Computed values

Mo<sub>5</sub>Ta<sub>4</sub>W in #123 was studied in r2SCAN, where its absorptive part of the interband relative permittivity at 3 eV equals 19 and its absorptive part of the interband relative permittivity at 5 eV equals 18.

Au<sub>2</sub>Ba<sub>2</sub>In<sub>3</sub> in #12 was studied in r2SCAN, where its absorptive part of the interband relative permittivity at 3 eV equals 9.5 and its absorptive part of the interband relative permittivity at 5 eV equals 4.3.

Rh<sub>3</sub>Sc<sub>5</sub> in #193 was studied in r2SCAN, where its absorptive part of the interband relative permittivity at 0.5 eV equals 64, its absorptive part of the interband relative permittivity at 0.75 eV equals 59, its absorptive part of the interband relative permittivity at 1 eV equals 46, its absorptive part of the interband relative permittivity at 1.25 eV equals 33, its absorptive part of the interband relative permittivity at 1.5 eV equals 26 and its absorptive part of the interband relative permittivity at 2 eV equals 17.

Au<sub>3</sub>Cu<sub>2</sub>Pd<sub>4</sub> in #12 was studied in r2SCAN, where its absorptive part of the interband relative permittivity at 3 eV equals 10 and its absorptive part of the interband relative permittivity at 5 eV equals 5.1.